Calculated properties

Compound; Space group; System; Method; Remark; Equilibrium activation energy for diffusion by the W vacancy mechanism, relative to its most stable site (W-rich limit) [eV]; Equilibrium activation energy for diffusion by the W vacancy mechanism, relative to its most stable site (C-rich limit) [eV]
tungsten monocarbide; P-6m2, no. 187; Au dissolved, chemical potentials bounded by the elemental phases or spontaneous vacancy formation, competing compounds not considered; optB86b-vdW on r2SCAN geometries; the same calculation in r2SCAN missed its lab check; 9.50; 9.01